Simulation summary

r2SCAN predicts that an O atom (bonded to 2 In and 2 Ga; 3.28 Å from the defect) at interstitial H (charge +1; as a hydroxyl; nearest metals Ga at 2.2 Å, Ga at 2.5 Å, In at 2.6 Å, Ga at 2.8 Å and Ga at 3.0 Å) in indium gallium oxide (amorphous, 1 In per 5 Ga) (remark: not checked against measurements; a learned potential made the glass; without the cell's charged background, about 0.2 eV higher per unit of positive charge; with the core hole its sign may differ) has an initial-state O 1s binding-energy shift (relative to its element's mean in the defect-free film) of 0.17 eV and an initial-state O 1s binding-energy shift (relative to the same atom without the defect) of 0.36 eV.
G0W0@ωB97X-D3(BJ)//ωB97X-D3(BJ) gives gaseous ScEt2(NH2) (name: amidodiethylscandium) (remark: not checked against measurements) a binding energy of occupied level 1 (counted from the highest, with levels of like energy grouped) of 8.1 eV, a binding energy of occupied level 2 (counted from the highest, with levels of like energy grouped) of 8.5 eV, a binding energy of occupied level 3 (counted from the highest, with levels of like energy grouped) of 9.0 eV, a binding energy of occupied level 4 (counted from the highest, with levels of like energy grouped) of 12.1 eV, a binding energy of occupied level 5 (counted from the highest, with levels of like energy grouped) of 12.3 eV and a binding energy of occupied level 6 (counted from the highest, with levels of like energy grouped) of 12.4 eV.
PBEsol on HSE06 geometries gives a silver substitutional on silicon (Ag_{Si}) in zinc-blende SiGe (an ordered alloy, charge 0, spin 1/2, about Cs symmetry, nucleus: Si with 4 Ge at 2.40 to 2.42 Å, 2.4 Å from the atom with the most spin, mean of 2 alike) (remark: not the lowest state that a search found; not HSE06's ground state; may be spin-contaminated; sensitive to the k-mesh; rough, as it's sensitive to the k-mesh; the isotropic part lacks core polarization) an isotropic ²⁹Si hyperfine coupling a of 5.52 MHz and an axial ²⁹Si hyperfine coupling b (A∥ = a + 2b) of 1.20 MHz.
PBEsol on HSE06 geometries gives the copper-indium pair (Cu_{Zn}–In_{Zn}) in ZnO (zinc oxide) (charge +1, spin 1/2, about C1 symmetry, nucleus: Zn with 4 O at 1.94 to 2.00 Å, 3.34 Å from the atom with the most spin) (remark: the sign means little, as η is near 1) a quadrupole coupling eQVzz/h of ⁶⁷Zn of 6.94 MHz.
r²SCAN+rVV10 gives ZnS (wurtzite), Mg content 50% of cation sites (unstressed, one Zn24Mg24S48 SQS, uniform polarity inversion across the flat-layer hexagonal state) a spontaneous polarization (half the charge switched along c) of 59.5 μC/cm², a mean travel of the anions relative to the cations of 1.562 Å and an effective charge of an anion over its travel of -1.99 e.
ωB97M-V/C-PCM//B3LYP-D4 with no outer waters and a literature proton hydration energy gives the addition of H2O to aqueous [As(C2H4NO2)(OH)2] with loss of H⁺ to form [As(C2H4NO2)(OH)3]⁻ (ligand, in any protonation state: glycinate) (remark: the same calculation in ωB97M-V/SMD missed its lab check) a pKa at 25 °C of 6.2.
r2SCAN predicts that an O atom (neighbours In at 2.16 Å (which has 5 O), In at 2.18 Å (5 O), Zn at 2.22 Å (5 O), In at 2.29 Å (6 O); 2.15 Å from the defect) at an O vacancy (charge +2; the missing O was bonded to 2 In and 1 Zn; nearest metals Zn at 1.7 Å, In at 2.5 Å, In at 2.6 Å, In at 3.4 Å and In at 3.5 Å) in amorphous 10:1:1 indium-gallium-zinc oxide (remark: such values missed their lab check; a learned potential made the glass) has a quadrupole coupling C_Q of ¹⁷O of -2.89 MHz and a field-gradient asymmetry η of 0.50.
r2SCAN predicts that CuPd intermetallic [Pm-3m] has a lattice constant a of 2.980 Å. As measured, it has a = 2.99 Å (CsCl type).
PBEsol at r²SCAN's lattice predicts that the nitrogen-vacancy pair (N_{C}–V_{C}) in 3C-SiC (3C, q = 0, Cs symmetry) has a mean distance from N to 3 Si neighbours (for the defect's N) of 1.809 Å.
r²SCAN ΔSCF on r²SCAN+rVV10 geometries gives a C atom (bonded to 3 H and C; 2.5 Å above the adsorbate-free surface's top heavy atom) of intact adsorbed acetylacetone (enol) on hydroxylated monoclinic HfO2(001), with 7.6 bridging OH per nm² (coverage 0.95 per nm²) (remark: not checked against measurements; at best metastable, as a reacted form is lower) a core-level C 1s binding-energy shift (relative to C bonded to 3 H and C in gaseous Hacac, 1.50 Å from its heavy neighbour) of -0.77 eV, an initial-state part of the C 1s shift (relative to C bonded to 3 H and C in gaseous Hacac, 1.50 Å from its heavy neighbour) of 0.34 eV and a final-state (screening) part of the C 1s shift (relative to C bonded to 3 H and C in gaseous Hacac, 1.50 Å from its heavy neighbour) of -1.11 eV.
r²SCAN+rVV10 gives the band of the O-H stretch of hydrogen-bonded OH bonded to Si (the lower in wavenumber of 2 such; one mode per cell) at the reacting site after the step Mg-O-H* + Hf(NMe2)4 → Mg-O-Hf(NMe2)3* + HNMe2 (earlier: MgCp2 binds at O-H and loses Cp as CpH, then H2O replaces the grafted group's Cp with OH, releasing CpH) on α-cristobalite SiO2(101) slab bearing 4.9 single silanols (≡Si-OH) per square nanometer of surface (cell area 1.6 nm²) (remark: such values missed their lab check in r2SCAN+rVV10; the product may have lower forms) a harmonic wavenumber of 2782 cm-1 and a harmonic wavenumber with D in place of H of 2040 cm-1.
PBE0-D3(BJ) on r²SCAN+rVV10 geometries predicts that the reaction Si-Si + HCl → Si-Cl + H-Si of one molecule with one Si-Si bond in a-Si:H with 10 at.% H (H12Si108 model) (at one 2.43 Å bond picked for a low product, with the attacked Si bonded to 4 Si, and the leaving Si to 4 Si at angles of 62°, 91° and 119° to the bond) (remark: the same calculation in r2SCAN+rVV10 missed its lab check on reaction energies; a learned potential made the glass; some cells of the glass have a lower form; the molecule falls apart with no barrier) has a reaction energy (from the free gas and the empty glass, negative if favourable) of -1.94 eV.